According to rev-vdW-DF2, the band of the O-H stretch of hydrogen-bonded OH bonded to Si (mixed with the O-H stretch of weakly hydrogen-bonded OH bonded to Si; the higher in wavenumber of 2 such; one mode per cell) at the reacting site before the step O-H* + O-Si(nPr)Cl2* → (O)2Si(nPr)Cl* + HCl (earlier: Si(nPr)Cl3 binds at O-H and loses Cl as HCl) on a-SiO₂ (4.1 OH/nm²) (1.5 nm² cell) (remark: not checked against measurements; one small patch, and a learned potential made the glass) has an IR intensity per cell with the field normal to the surface of 150 km/mol.

According to rev-vdW-DF2, the band of the C-H stretch of CH3 bonded to N (the lower in wavenumber of 2 such; 2 modes per cell) at the reacting site before the step NMe2* → MeN=CH2* + H* (earlier: NMe2 is adsorbed alone) on bare Ru(0001) (1.0 nm² cell) (remark: not checked against measurements) has an IR intensity per cell with the field normal to the surface of 16 km/mol.

At the rev-vdW-DF2 level, the band of the N-H stretch of NH bonded to two Si (one mode per cell) at the reacting site after the step N-H* + HfI4 → N-HfI3* + HI on (0001)-oriented β-Si₃N₄ with 6.0 NH₂ and 6.0 NH surface species per nm² (1.5 nm² cell) (remark: not checked against measurements; the product may have lower forms) shows an IR intensity per cell with the field normal to the surface of 3.4 km/mol.

At the rev-vdW-DF2 level, the band of the O-H stretch of hydrogen-bonded OH bonded to Ga and In (one mode per cell) at the reacting site before the step O-H* + MoO2Cl2 → O-MoO2Cl* + HCl on a-InGaZnO₄ (6.9 OH/nm²) (1.2 nm² cell) (remark: not checked against measurements; one small patch, and a learned potential made the glass) shows an IR intensity per cell with the field normal to the surface of 7.7 km/mol.

At the r2SCAN+rVV10 level, the band of the antisymmetric deformation of CH3 bonded to N (the higher in wavenumber of 2 such; 2 modes per cell) at the reacting site after the step SiMe3(NMe2) → SiMe3* + NMe2* on bare W(110) surface (1.1 nm² cell) (remark: not checked against measurements; the product may have lower forms) shows an IR intensity per cell with the field normal to the surface of 7.0 km/mol.

According to DFT-PBEsol, the band of the bend of GeH bonded to Ge and two Si (2 modes per cell) at the reacting site before the step Br* + H* → HBr(g) (at the two atoms of one dimer (Ge-Br and Ge-H)) on Si(001)-2×1 with adsorbed H on all spectator sites (2.4 nm² cell) (remark: not checked against measurements) has an IR intensity per cell with the field normal to the surface of 0.0 km/mol.

According to rev-vdW-DF2, the band of the Zn-O stretch of OH bonded to Zn (4 modes per cell) on hydroxylated (101̄0)-oriented wurtzite ZnO surface with 3.0 × 10¹⁴ terminal OH, 3.0 × 10¹⁴ bridging OH and 3.0 × 10¹⁴ H₂O per cm² (1.3 nm² cell) (remark: not checked against measurements) has an IR intensity per cell with the field normal to the surface of 39 km/mol.

According to DFT-PBEsol, the band of the bend of SiH bonded to three Mo (the lower in wavenumber of 2 such; one mode per cell) at the reacting site after the step SiH4 → SiH3* + H* on bare Mo(110) surface (1.1 nm² cell) (remark: not checked against measurements; the product may have lower forms) has an IR intensity per cell with the field normal to the surface of 1.4 km/mol.

At the r2SCAN+rVV10 level, the band of the C-H stretch of CH bonded to two C and Ru (5 modes per cell) at the reacting site after the step RuCp2 → Ru(C5H5)* + C5H5* on bare Al(111) (1.1 nm² cell) (remark: not checked against measurements; the product may have lower forms) shows an IR intensity per cell with the field normal to the surface of 2.9 km/mol.

According to rev-vdW-DF2, the band of the symmetric Al-O stretch of O bonded to three Al (mixed with the rock of CH3 bonded to Al; one mode per cell) at the reacting site after the step O-SiMe3* + AlMe3 → O-AlMe2* + SiMe4 (earlier: SiMe3(NMe2) binds at O-H and loses NMe2 as HNMe2) on hydroxyl-covered (0001) face of alpha-Al₂O₃ with 15.3 bridged OH groups/nm² (1.4 nm² cell) (remark: not checked against measurements; the product may have lower forms; less sure, as it couples to atoms that were held) has an IR intensity per cell with the field normal to the surface of 0.5 km/mol.

According to r2SCAN+rVV10, the band of the bend of OH bonded to two Zr (the highest in wavenumber of 4 such; one mode per cell) at the reacting site after the step O-H* + MoO2Cl2 → O-MoO2Cl* + HCl on hydroxylated m-ZrO₂(001) with 7.5 bridging OH/nm² (1.1 nm² cell) (remark: not checked against measurements; the product may have lower forms) has an IR intensity per cell with the field normal to the surface of 0.4 km/mol.